First-principles data

## Co [P63/mmc], step along [-12-10] on the (10-10) surface, unreconstructed, terrace ending in a close pair of planes, one layer high, from the vicinal (20-21) surface with terraces 7.9 Å wide, second lowest-energy edge termination in PBEsol, whose least coordinated atom is Co with 6 neighbours
DFT-PBEsol results
remark: the same calculation in r2SCAN+rVV10 missed its lab check
step energy per repeat unit along the edge: 690 meV
step line energy: 281.0 meV/Å